Q: What does DFT (LDA) give for NiPdB [Pmn2₁]?
A: The calculated VBM–CBM gap is 0.00 eV.

Q: What does DFT (PBE) give for the (010) facet of AlGaB₂N₄ [Cm] (t_film = 4.2 Å) (remark: doubtful: it includes the strain energy of another functional's geometry)?
A: The surface formation energy is 1.35 J m-2.

Task: estimate the DFT (r2SCAN) result for Ag replacing Mg (Ag_Mg) (10-fold site) in BiGaMg₄ [R3̄m] (sublattice concentration 1/16).
Answer: electronic DOS in a window of about ±0.4 eV centered on the Fermi energy 0.134 states/eV per atom

Task: estimate the DFT (PBEsol) result for ordered CuI₀.₅Br₀.₅ [P4̄m2] (remark: doubtful: differences from other cells or methods may come from unequal k-meshes, smearings or other settings).
Answer: one-third of the trace of the high-frequency dielectric tensor 7.449 and directionally averaged long-wavelength refractive index 2.729

Task: estimate the DFT (PBEsol) result for the (010) surface of InAlO3 [Cc] (9.1 Å film).
Answer: average distance from each atom to its closest neighbor 1.806 Å and shortest interatomic distance d_min 1.704 Å

Q: What does DFT (PBEsol) give for InScO₃ [R3c]?
A: The C44 is 71.26 GPa, the Poisson's ratio (Hill) is 0.322, the polycrystalline longitudinal sound velocity is 6.890 km s⁻¹, the polycrystalline transverse sound velocity is 3.527 km s⁻¹ and the θ_D from elastic constants is 511.8 K.

Task: estimate the optB88-vdW result for the (111) facet of delta-TiH₂ [Fm3̄m] (t_film = 5.1 Å).
Answer: work function φ 4.36 eV

Task: estimate the DFT (LDA) result for the (100) facet of PbAu₂Ca₂ [P4/mbm] (t_film = 11.7 Å).
Answer: surface formation energy 0.98 J m-2

Q: What does SevenNet-l3i5+D3(BJ) (machine-learned potential) give for TlRbO [P4/nmm]?
A: The V/N is 31.9 Å³/atom.

Q: What does DFT (PBEsol) give for an atomically thin sheet of SnC?
A: The EA is 3.48 eV.

Task: estimate the PBE+D3(BJ) result for an atomically thin sheet of TiHf₂S₆ [C2/m] (1-layer).
Answer: energy of cleavage 0.43 J m-2

Task: estimate the PET-MAD-S 1.6+D3(BJ) (machine-learned potential) result for Ge₂HfSi₃N₈ [Pm] (remark: doubtful: the cell and its end members may not have kept one structure).
Answer: alloy formation enthalpy from the P21/m parent compounds GeSi₂N₄ and GeHf₂N₄ 96.85 meV per atom

Q: What does MACE-MPA-0 (machine-learned potential) give for the (110) surface of VNiSi [F-43m] (7.8 Å film)?
A: The surface formation energy is 1.95 J m-2.

Task: estimate the DFT (PBEsol) result for the (100) surface of VSnO4 [Cmmm] (13.0 Å film).
Answer: ionization potential 6.58 eV

Task: estimate the DFT (LDA) result for Pt replacing Ir (Pt_Ir) in Ir₂CoPdSi₈ [Cmmm] (sublattice concentration 1/4).
Answer: electronic DOS in a window of about ±0.4 eV centered on the Fermi energy 0.234 states/eV per atom

Task: estimate the GFN1-xTB (tight binding) result for a neutral Si vacancy (V_Si) (site 3 of 3) in open-framework Si (Si24) [Cmcm] (36-atom supercell, elemental reference states).
Answer: defect formation enthalpy ΔH_f 2.58 eV

Task: estimate the r2SCANh result for Nb replacing Ti (Nb_Ti) (site 1 of 2) in Ti₂ZrHfSe₈ [Pmm2] (sublattice concentration 1/4) (remark: doubtful).
Answer: net magnetic moment of the simulation cell (spin only) 0.500 μB and max. atomic spin moment m_s 0.288 μB

Q: What does DFT (PBE) give for Ge replacing B (Ge_B) in Be₂CsBO₃F₂ [R32] (sublattice concentration 1/4)?
A: The unit-cell parameter a is 4.565 Å, the length of lattice vector c is 21.69 Å, the mean dopant-site bond length (CN = 3) is 1.782 Å and the change in average atomic volume is 2.818 %.

Q: What does DFT (PBE) give for the (112̄0) facet of GaCuSSe [P3m1] (t_film = 5.9 Å)?
A: The average distance from each atom to its closest neighbor is 2.326 Å, the film thickness measured between the outermost atomic centers is 4.636 Å and the shortest interatomic distance d_min is 2.261 Å.

Q: What does rev-vdW-DF2 give for Mo₃WSe₂Te₆ [Pm]?
A: The ΔE_f is -0.30 eV per atom.

Q: What does SCAN give for the (110) facet of AlTa [P4/mmm] (t_film = 11.9 Å) (remark: doubtful: it includes the strain energy of another functional's geometry)?
A: The surface formation energy is 2.31 J m-2.

Task: estimate the DFT (r2SCAN) result for Mo replacing Ta (Mo_Ta) in VTaC₂ [R3̄m] (sublattice concentration 1/7).
Answer: substitution energy E_sub 1.41 eV

Task: estimate the DFT (PBEsol) result for the (100) facet of SnO₂ [I4/m] (t_film = 16.0 Å).
Answer: EA 6.38 eV
Measurements on SnO2 (P42/mnm) find an electron affinity of 4.8 eV.

Q: What does DFT (PBE) give for the (001) facet of ZnMnTe₂ [Pnnm] (t_film = 4.2 Å)?
A: The magnetization M is 1.22 Bohr magnetons per atom.

Task: estimate the WC result for bcc Mo.
Answer: electronic DOS in a window of about ±0.2 eV centered on the Fermi energy 0.629 states/eV per atom and mean Fermi velocity ⟨v_F⟩ 7.856 10⁵ m/s

Q: What does MACE-MPA-0 (machine-learned potential) give for a neutral vacancy on the Si sublattice (V_Si) (site 6 of 6) in ordered Sn₀.₄Si₀.₆ [R3m] (supercell of 30 atoms, under silicon-rich conditions)?
A: The defect formation enthalpy ΔH_f is 0.98 eV.

Q: What does B3LYP give for ordered Zn₀.₅Cd₀.₅S [P4̄m2] (remark: doubtful: it includes the strain energy of another functional's geometry)?
A: The alloy formation enthalpy from the F4̄3m parent compounds CdS and ZnS is 18.03 meV per atom.

Q: What does DFT (PBE) give for tetragonal HfO₂ (-3% biaxial strain in the (001) plane)?
A: The unit-cell parameter a is 3.481 Å and the length of lattice vector c is 5.339 Å.

Task: estimate the PBE+D3(BJ) result for an atomically thin sheet of TiSSe [P3̄m1] (3 monolayers).
Answer: average distance from each atom to its closest neighbor 2.469 Å, vertical distance between the top and bottom atoms 15.32 Å and average layer-to-layer distance 6.098 Å

Task: estimate the DFT (PBE) result for the (111) surface of L12 ScIr3 [Pm-3m] (9.0 Å film).
Answer: electronic DOS in a window of about ±0.2 eV centered on the Fermi energy 0.988 states/eV per atom

Task: estimate the DFT (PBEsol) result for Ge substituting for Al (next to 8 Al and 4 Mo) in NbMoAl6 [P4/mmm] (1 in 24) (remark: doubtful: it includes the strain energy of another functional's geometry).
Answer: substitution energy E_sub 0.80 eV

Q: What does DFT (PBE) give for Ba2PbZr2TiO9 [P3m1]?
A: The one-third of the trace of the high-frequency dielectric tensor is 5.797, the directionally averaged long-wavelength refractive index is 2.408 and the birefringence (n_e − n_o) is -0.070.